DFT results

gas-phase dissociative ionization e⁻ + Bi(OMe)3 → Bi(OMe)2⁺ + OCH3 + 2 e⁻ / B2GP-PLYP-D3(BJ)//ωB97X-D3(BJ) (remark: not checked against measurements) / 0 K thermochemical threshold energy 9.83 eV
electron attachment to an isolated B(NCO)$_{3}$ molecule with dissociation into neutral B(NCO)$_{2}$ and the NCO⁻ anion / r2SCAN-D4//ωB97X-D3(BJ) (remark: not checked against measurements) / 0 K thermochemical threshold energy 2.03 eV
CHClCCl⁺ formation from gas-phase C$_{2}$HCl$_{3}$ (e⁻ + C$_{2}$HCl$_{3}$ → CHClCCl⁺ + Cl + 2e⁻), parent molecule: trichloroethylene / r2SCAN-D4//ωB97X-D3(BJ) / 0 K thermochemical threshold energy 12.40 eV
gas-phase dissociative electron attachment e⁻ + MoCl(OMe) → MoCl⁻ + OCH3 / CCSD(T)//ωB97X-D3(BJ) (remark: not checked against measurements; a ground state's spin is unsure) / 0 K thermochemical threshold energy 2.44 eV